Q: What does AM05 give for neutral interstitial hydrogen in Au4 Cu1 (C2/m) (30-atom cell)?
A: The near-Fermi-level density of states (DOS, window half-width ≈ 0.4 eV) is 0.284 states/eV per atom.

Task: estimate the vdW-DF-cx result for a neutral fluorine interstitial in F6 Os1 Rb2 (Fm-3m) (36-atom cell).
Answer: near-Fermi-level density of states (DOS, window half-width ≈ 0.4 eV) 0.416 states/eV per atom, spin polarisation in the vicinity of the Fermi level -90.64 %, net spin magnetisation per cell 6.955 μ_B and max. atomic spin moment ms 1.565 μ_B

Task: estimate the LDA result for Co3 Si2 Zr1 (P6/mmm).
Answer: near-Fermi-level density of states (DOS, window half-width ≈ 0.4 eV) 0.712 states/eV per atom

Q: What does WC give for Fe1 In2 Ti6 (P-62m)?
A: The near-Fermi-level density of states (DOS, window half-width ≈ 0.4 eV) is 1.238 states/eV per atom.

Task: estimate the HSE06 result for Sn substituting for Sb (next to 3 Ag) in Ba2AgAuSb2 (P-6m2) (1 in 8).
Answer: near-Fermi-level density of states (DOS, window half-width ≈ 0.4 eV) 0.198 states/eV per atom

Task: estimate the vdW-DF-C09 result for B1 Co1 La1 N1 (P4/nmm).
Answer: near-Fermi-level density of states (DOS, window half-width ≈ 0.4 eV) 0.364 states/eV per atom

Task: estimate the PBEsol result for Ag substituting for Ir (site 1 of 3) in La2Ir4RhGe3 (C222) (1 in 12) (remark: doubtful: it relaxed to a cell whose proportions differ from the given one's by over 8%).
Answer: near-Fermi-level density of states (DOS, window half-width ≈ 0.4 eV) 0.635 states/eV per atom

Q: What does r2SCAN give for a neutral hafnium vacancy (site 3 of 3) in C2 Hf3 N2 Zr1 (P4mm) (32-atom cell)?
A: The near-Fermi-level density of states (DOS, window half-width ≈ 0.4 eV) is 0.161 states/eV per atom.

Q: What does PBEsol give for Zn substituting for Ga (8-fold site) in Sr2Pt4PdGa3 (P-4m2) (1 in 12)?
A: The near-Fermi-level density of states (DOS, window half-width ≈ 0.4 eV) is 0.402 states/eV per atom.

Q: What does r2SCAN+SOC give for a hafnium substitutional on titanium (14-fold site) in Si4 Ti5 (P41212) (1 in 20)?
A: The near-Fermi-level density of states (DOS, window half-width ≈ 0.4 eV) is 0.594 states/eV per atom.

Task: estimate the LDA result for a tungsten substitutional on palladium in Pd1 Ta1 (P4/nmm) (25% W).
Answer: near-Fermi-level density of states (DOS, window half-width ≈ 0.4 eV) 0.779 states/eV per atom

Task: estimate the LDA result for a neutral calcium vacancy (8-fold site) in Ag2 Ca3 Mg1 (P4/mmm) (24-atom cell).
Answer: near-Fermi-level density of states (DOS, window half-width ≈ 0.4 eV) 0.720 states/eV per atom

Task: estimate the PBEsol result for a neutral C vacancy in Nb2CuC (P63/mmc) (32-atom cell).
Answer: near-Fermi-level density of states (DOS, window half-width ≈ 0.4 eV) 0.683 states/eV per atom

Q: What does r2SCAN give for a neutral tungsten vacancy (next to 6 Al, 4 Pt and 2 W) in Al1 Pt1 W1 (I-4m2) (24-atom cell)?
A: The near-Fermi-level density of states (DOS, window half-width ≈ 0.4 eV) is 0.514 states/eV per atom.

Q: What does r2SCAN-L give for a gold substitutional on cobalt (site 2 of 2) in Co4 Hf3 Si6 Zr3 (Amm2) (1 in 12)?
A: The near-Fermi-level density of states (DOS, window half-width ≈ 0.4 eV) is 0.704 states/eV per atom.

Task: estimate the r2SCAN result for neutral antisite magnesium on the silver sublattice in Ag1 La5 Mg4 (P4/mmm) (40-atom cell).
Answer: near-Fermi-level density of states (DOS, window half-width ≈ 0.4 eV) 0.997 states/eV per atom